Simulation summary

Formula; Space group; Case; Method; Remark; Result
Sn2InAu4(010) surface; Pbam; 15.6 Å film; r2SCAN+SOC; -; DOS within ~0.2 eV of E_F 0.337 states/eV per atom
IrO2(100) surface; P4_2/mnm; 6.7 Å film; PBEsol; -; DOS within ~0.2 eV of E_F 0.788 states/eV per atom
Mo6Nb2Ti(010) surface; P-1; 13.3 Å film; LDA; -; DOS within ~0.2 eV of E_F 0.830 states/eV per atom
Ni4PtSc5; P4/mmm; -; HISS; -; DOS within ~0.2 eV of E_F 0.537 states/eV per atom
MgZnIn; P-6m2; (11-20) surface, 6.9 Å film; r2SCAN; doubtful; DOS within ~0.2 eV of E_F 0.427 states/eV per atom
ordered Hf0.5Zr0.5N; P6_3/mmc; -; HSE06; -; DOS within ~0.2 eV of E_F 0.050 states/eV per atom
NiPdSb; F-43m; -; HSE06; -; "DOS within ~0.2 eV of E_F 0.466 states/eV per atom; ⟨v_F⟩ 9.352 10⁵ m/s"
Zn4Zr5Sc(110) surface; P4/mmm; 9.2 Å film; PBEsol; -; DOS within ~0.2 eV of E_F 1.089 states/eV per atom
1T-PtSe2; -; -; LDA; -; "DOS within ~0.2 eV of E_F 0.274 states/eV per atom; ⟨v_F⟩ 4.946 10⁵ m/s"
BiRuSc2(110) surface; P4/mmm; 6.9 Å film; r2SCAN+SOC; doubtful; DOS within ~0.2 eV of E_F 0.737 states/eV per atom
Mo4Nb; -; (010) slab, about 9 Å thick ({110} on the underlying cubic axes), with W for the outermost Mo; LDA; -; DOS within ~0.2 eV of E_F 0.768 states/eV per atom
Ta2CSb2; R-3m; sheet, 2 layers; HSE06+D3(BJ); -; DOS within ~0.2 eV of E_F 0.322 states/eV per atom